Compound & Space group & Functional & Remark & Result \\
\hline
Ba4 N2 S2 Sr1 & #12 & HSE06 & doubtful & hole mass (harmonic mean over directions) 1.535 m_e \\
Mg3 S1 Te2 & #164 & vdW-DF-cx & - & hole mass (harmonic mean over directions) 0.336 m_e \\
Cd3 Mg2 Se3 Te2 & #160 & r2SCAN+SOC & - & hole mass (harmonic mean over directions) 0.292 m_e \\
Be1 Cd5 Se2 Te4 & #156 & TM & - & hole mass (harmonic mean over directions) 0.277 m_e \\
Ba2 Pd1 Se1 & #166 & GGA-PBEsol & - & hole mass (harmonic mean over directions) 0.332 m_e; shear modulus (Hill average) 17.93 GPa; Young's modulus (Hill average) 46.17 GPa; elastic constant C11 58.25 GPa; elastic constant C12 21.17 GPa \\
Al1 Cu1 Hg2 Te4 & #82 & r²SCAN & - & hole mass (harmonic mean over directions) 0.124 m_e \\
As2 La1 O8 Sb1 & #82 & LDA & - & hole mass (harmonic mean over directions) 0.954 m_e \\
Hf2 S10 Sn3 & #164 & r²SCAN & - & hole mass (harmonic mean over directions) 1.027 m_e \\
Cs6 O1 Te2 & #164 & GGA-PBEsol & doubtful & hole mass (harmonic mean over directions) 1.090 m_e \\
Cs2TiCl4Br2 & C2/m & GGA-PBEsol & doubtful & hole mass (harmonic mean over directions) 2.485 m_e \\
Mg1 Se5 Zn4 & #160 & SCAN+rVV10 & - & hole mass (harmonic mean over directions) 0.333 m_e \\
In1 Nb2 O8 Y1 & #3 & EV93 & - & hole mass (harmonic mean over directions) 2.010 m_e \\